Computed values

- glassy silicon germanium boron oxide (Si0.62Ge0.24B0.14O1.93): r²SCAN+rVV10 (remark: a learned potential made the glass) average Born effective charge of B 2.24 e, average Born effective charge of Ge 3.21 e, average Born effective charge of O -1.60 e, average Born effective charge of Si 3.25 e
- glassy Te-Ga (11 at.% Ga, balance Te): r²SCAN+rVV10 (remark: a learned potential made the glass) phonon heat capacity Cv(500 K) in the harmonic approximation 0.204 J g⁻¹ K⁻¹, phonon heat capacity Cv(600 K) in the harmonic approximation 0.204 J g⁻¹ K⁻¹